{"compound": "delafossite ScAgO2", "space_group": "R-3m, No. 166", "method": "HSE06", "remark": "without LO-TO splitting", "highest phonon wavenumber at q = 0 (without LO–TO splitting) [cm-1]": 643}
{"compound": "Sc6La17SbO36", "space_group": "P1, No. 1", "system": "(001) surface plane", "method": "r2SCAN", "remark": "may be polar", "surface energy σ [J/m2]": 1.17}